Simulation summary

Q: What does r2SCAN meta-GGA give for NdCuOSe (P4/nmm, #129)?
A: The Nd 5d PDOS per atom integrated over occupied states is 1.4, the occupied Nd 5d band centre relative to the VBM is -4.15 eV, the Cu 3d PDOS per atom integrated over occupied states is 9.8, the occupied Cu 3d band centre relative to the VBM is -2.08 eV, the O 2p PDOS per atom integrated over occupied states is 4.8 and the occupied O 2p band centre relative to the VBM is -3.73 eV.

Task: estimate the r2SCAN meta-GGA result for SmMn6Sn6 (P6/mmm).
Answer: Sm 5d PDOS per atom integrated over occupied states 2.5, centroid of the occupied Sm 5d PDOS (E_F = 0) -2.45 eV, Mn 3d PDOS per atom integrated over occupied states 5.6, centroid of the occupied Mn 3d PDOS (E_F = 0) -3.04 eV, Sn 5s PDOS per atom integrated over occupied states 1.5 and centroid of the occupied Sn 5s PDOS (E_F = 0) -7.68 eV